First-principles data

InAlP<sub>2</sub> in the P-4m2 structure with 12.5% Sn occupancy of the Al sublattice (1.4×10²¹ cm⁻³), ordered alloy, periodic array of neutral dopants, at the undoped r2SCAN lattice, no spin-orbit coupling
functional: DFT-r2SCAN
remark: not checked against measurements; its carriers are neither clearly free nor bound
host-core-aligned shift of the valence band maximum (VBM) with doping: -0.048 eV
band-unfolding weight of the VBM state: 97 %
Sn share of the VB edge: 1.1 %
minority-spin VBM minus majority-spin VBM: 0.027 eV
shift of the conduction band minimum on doping, referenced to the host atomic cores: -0.066 eV
CBM spectral weight: 98 %